Computed values

formula & symmetry & system & functional & remark & summed spin population Σρ(Cr) [electrons] & summed spin population Σρ(Hf) [electrons] & summed spin population Σρ(O) [electrons] & summed spin population Σρ(Zr) [electrons] \\
\hline
HfZrO4 & Pc & Cr on Hf's site, polar orthorhombic phase, Hf and Zr in alternate (001) planes, charge +1, spin 1/2, about C1 symmetry & r2SCAN on HSE06 geometries & may be spin-contaminated & 1.13 & 0.01 & -0.15 & 0.01 \\